Simulation summary

Au₂Mn (Cmcm, No. 63) | r²SCAN+rVV10 | largest atom-resolved magnetic moment 4.22 Bohr magnetons | μ_0M_s 0.00 T | Fermi-level spin polarization magnitude 0.00 % | energy change from FM to the most stable non-FM ordering -73.4 meV per magnetic atom; vs expt.: Au2Mn (I4/mmm): saturation moment per atom = 1.16 μB (in a saturating field, field-induced ferromagnetic state, above 20 kOe); Au2Mn (tetragonal, I4/mmm): ordered moment = 3.04 μB (for Mn, 290 K)
AgCuCdSiSe4 (I-4) | r²SCAN | volume 24 Å^3/atom
BaIn2BiSb (P-3m1) | r²SCAN+rVV10 | crystallographic density Dx 6.38 g/cc | energy relative to competing phases 14 meV per atom | E_coh per atom 3.16 eV atom⁻¹ | N(EF) 0.00 per eV per atom
Bi₃In₅Sn (P4̄3m, No. 215), (111)-oriented surface | r²SCAN+rVV10 | E_surf 0.5 J m-2